First-principles data

At the r²SCAN+rVV10 with dielectric-dependent hybrid r²SCAN band edges level, cubic CdS(110) deposited on cubic GaAs(110) shows a VBO (CdS relative to GaAs) of -1.64 eV.
According to r²SCAN+rVV10, cubic ZrC(100)/rhombohedral Ba₂NF(0001) (remark: this method failed a lab check: work of separation) has a work of separation per unit area of 0.92 J/m^2.